{"compound": "PF₃-covered Si-terminated IrSi(011) (cell axes b < a < c)", "system": "lateral cell area: 1.57 nm²", "method": "RPBE//rev-vdW-DF2", "remark": "not checked against measurements; the surface itself rearranges; at best metastable in rev-vdW-DF2; a forced packing, past saturation", "integral adsorption energy per adsorbate at 6.4 nm⁻² (negative if bound) [eV]": 0.30}
{"compound": "gas-phase reaction e + Se(NH₂)₂ → NH₂⁺ + Se(NH₂) + 2e", "method": "PBE0-D3(BJ)//ωB97X-D3(BJ)", "remark": "not checked against measurements", "thermochemical threshold at 0 K [eV]": 13.35}
{"compound": "amorphous Si3N4 with 4.3 NH2 and 4.3 NH per nm²", "system": "reaction Mo(CO)6 → Mo(CO)5* + CO at a full inhibitor layer of HCOOH (bound by HCOOH + NH2* → CHO2* + NH3; 4.3 per nm²), 1.16 nm² cell", "method": "optB88-vdW//r²SCAN+rVV10", "remark": "not checked against measurements; an unconfirmed saddle; its edge-sharing tetrahedra may be unusually reactive; one patch of a glass that a learned potential made; the slab has a lower form", "TS energy relative to separated reactants [eV]": 0.59, "ΔE‡ (from the adsorbed state) [eV]": 1.30, "ETS(inhibited) − ETS(uninhibited), each at its best site [eV]": 0.16}
{"compound": "c-Si", "system": "fluorine in an interstitial position complexed with carbon in an interstitial position, charge 0, spin 1/2, about Cs symmetry, nucleus: Si with 4 Si at 2.34 to 2.36 Å, 3.32 Å from the atom with the most spin, mean of 2 alike", "method": "DD-PBE0 on HSE06 geometries", "remark": "sensitive to the k-mesh; the isotropic part lacks core polarization", "²⁹Si isotropic hf coupling (Axx + Ayy + Azz)/3 [MHz]": -25.7, "²⁹Si dipolar hyperfine coupling T (A∥ = a_iso + 2T) [MHz]": -4.33}
{"compound": "a free-standing (11-20) film of 10 cation layers cut from wurtzite (P63mc) AlN", "system": "with 3 HF taken up on each face per 27 Å² cell", "method": "one-shot HSE06 on r²SCAN+rVV10 orbitals and geometries", "remark": "not checked against measurements", "surface energy σ (mean of both faces, relative to the crystal and free HF at 0 K) [J/m2]": -1.64, "ΔE vs. bulk WZ (P63mc) + free HF at 0 K [meV per cation]": -273.3, "mean HF uptake energy per molecule, relative to the adsorbate-free film (negative if downhill) [eV]": -2.273}
{"compound": "gas-phase electron-impact dissociative ionization e + CoCl(OH) → Co(OH)⁺ + Cl + 2e", "method": "PBE0-D3(BJ)//ωB97X-D3(BJ)", "remark": "not checked against measurements", "thermochemical threshold at 0 K [eV]": 12.42}
{"compound": "interstitial O₂ in amorphous InGaZnO_x (In:Ga:Zn = 1:3:2)", "system": "void-adjacent site where it sits as triplet O₂ in charge state 0, neither O bonded to a metal, EF at the CBM, relative to O₂ gas", "method": "DD-PBE0", "remark": "a learned potential made the glass; not checked against measurements, and a related check on crystals missed; without dispersion; one site in one model", "defect formation energy, q = 0 [eV]": 0.77, "defect formation energy, q = -1 [eV]": -0.20, "defect formation energy, q = -2 [eV]": -1.15}
{"compound": "Er-substituted Pbca ZrO₂ (antipolar orthorhombic), Er/(all cations) = 18.8%, compensating O vacancy site fraction = 4.69%", "system": "σ = 0, single SQS configuration, Zr₂₆Er₆O₆₁", "method": "r²SCAN+rVV10", "remark": "not checked against measurements; the antipolar phase is strongly distorted; a more distorted form of the stress-free antipolar phase is lower", "shortest cell edge in the pseudocubic setting [Å]": 5.097, "length of the middle pseudocubic axis [Å]": 5.155, "longest edge of the pseudocubic cell [Å]": 5.251}
{"compound": "RhSi", "space_group": "Pnma", "system": "N migration by the interstitial mechanism", "method": "RPBE on rescaled r²SCAN geometries", "remark": "not checked against measurements", "activation energy for migration along [010] neglecting zero-point energy [eV]": 0.82, "diffusion barrier along [010] with r2SCAN zero-point correction [eV]": 0.79}
{"compound": "gas-phase reaction WO2HI → WO2 + HI", "method": "transition-state theory on r²SCAN-D4//PBE0-D3(BJ)", "remark": "not checked against measurements; the saddle lies below the separated products", "lg(k∞/s⁻¹) at T = 200 °C": -24.7, "lg(k∞/s⁻¹) at T = 300 °C": -17.5, "lg(k∞/s⁻¹) at T = 400 °C": -12.5}
{"compound": "Ba-substituted Pbca ZrO₂ (antipolar orthorhombic), Ba/(all cations) = 3.12%, compensating O vacancy site fraction = 1.56%", "system": "σ = 0, single SQS configuration, Zr₃₁BaO₆₃", "method": "PBEsol", "remark": "not checked against measurements", "shortest cell edge in the pseudocubic setting [Å]": 5.025, "length of the middle pseudocubic axis [Å]": 5.104, "longest edge of the pseudocubic cell [Å]": 5.269}
{"compound": "amorphous InZnO_x (In/Zn = 2/1)", "system": "O atom (bonded to 4 In at 2.06 to 2.23 Å), defect-free quenched configuration #1", "method": "r2SCAN", "remark": "such values missed their lab check; a learned potential made the glass", "¹⁷O C_Q [MHz]": -2.33, "quadrupolar asymmetry": 0.29}
{"compound": "rutile SnO2", "space_group": "P42/mnm", "system": "N on O's site, charge +3, spin 1, about C1 symmetry, nucleus: Sn with 6 O at 1.96 to 2.30 Å, 3.15 Å from the atom with the most spin", "method": "PBEsol on HSE06 geometries", "remark": "this charge is never the stable one", "∫(ρ↑ − ρ↓) dV over the atom's Voronoi cell [electrons]": 0.012}
{"compound": "amorphous SiO2 with 4.1 OH per nm²", "system": "MoO2Cl2 adsorbed on a full inhibitor layer of 1,2,4-triazole (bound by triazole + OH* → C2H2N3* + H2O; 3.4 per nm²), less one molecule per cell,, 1.45 nm² cell", "method": "transition-state theory on optB88-vdW//r²SCAN+rVV10", "remark": "not checked against measurements; one patch of a glass that a learned potential made; the slab has a lower form; with estimated vibrations", "Arrhenius parameter Ea of molecular desorption at 400 °C [eV]": 1.07, "log10[k_des,mol (s⁻¹)] at 250 °C": 7.2, "log10[k_des,mol (s⁻¹)] at 400 °C": 9.5, "log10[k_des,mol (s⁻¹)] at 550 °C": 10.9}
{"compound": "reaction N2* → 2 N* on Si-terminated tetragonal MoSi2(112) precovered with 16.9 Si per nm²", "system": "lateral cell area: 1.24 nm²", "method": "harmonic transition-state theory on RPBE//rev-vdW-DF2", "remark": "the surface itself rearranges; the layer rearranges into a lower form than its reference; the layer has a lower arrangement that the search missed; counts from the reactant's rearranged layer", "log10 of the forward rate coefficient in s⁻¹ at 200 °C": -1.5, "log10 of the forward rate coefficient in s⁻¹ at 300 °C": 0.3, "log10 of the forward rate coefficient in s⁻¹ at 400 °C": 1.5, "log10 of the reverse reaction rate per site in s⁻¹ at unit coverages and 300 °C": -2.3}
{"compound": "m-HfO₂", "system": "cadmium on the hafnium site", "method": "DD-RSH-CAM", "distance between Cd and its nearest neighbor O in the -2 charge state [Å]": 2.16, "Cd dopant offset from the lattice site at q = -2 [Å]": 0.07}